Computed values

Crystal	Space group	System	Theory	Remark	Result
ordered In0.2Al0.8N	R-3m	-2.25% (0001) biaxial strain, out-of-plane dimension fixed	SevenNet-l3i5 (machine-learned potential)	-	energy relative to the unstrained cell 19.54 meV/atom; mean in-plane stress, positive in tension -15.68 GPa
Zn2Na2CSe	P4mm	+3% [110] uniaxial strain, lateral dimensions fixed	PET-OMat-S (machine-learned potential)	-	energy relative to the unstrained cell 4.190 meV/atom; uniaxial stress, positive in tension 2.419 GPa
ordered AlP0.4As0.6	I-4m2	under uniaxial strain of -2% in the [100] direction	GFN1-xTB (tight binding)	-	energy relative to the unstrained cell 2.526 meV/atom; uniaxial stress, positive in tension -1.907 GPa
CrNbN2	Pmm2	under uniaxial strain of +1.2% in the [001] direction	CHGNet 0.3.0 (machine-learned potential)	-	energy relative to the unstrained cell 0.926 meV/atom; uniaxial stress, positive in tension 2.355 GPa
Mo4SSe7	P3m1	-0.5% biaxial strain in the (0001) plane	PET-OMat-S+D3(BJ) (machine-learned potential)	-	energy relative to the unstrained cell 0.619 meV/atom; mean in-plane stress, positive in tension -1.060 GPa
beta-trilithium phosphate	Pmn21	under uniaxial strain of +1.6% in the [001] direction	MACE-MPA-0 (machine-learned potential)	-	energy relative to the unstrained cell 0.948 meV/atom; uniaxial stress, positive in tension 1.861 GPa
W3Ta3N4	P4mm	under uniaxial strain of +2.25% in the [001] direction	DFT (PBEsol)	doubtful	energy relative to the unstrained cell 7.780 meV/atom
NiAuSn8	C222	-2.25% uniaxial strain along [010]	MACE-MPA-0 (machine-learned potential)	-	energy relative to the unstrained cell 2.254 meV/atom; uniaxial stress, positive in tension -1.293 GPa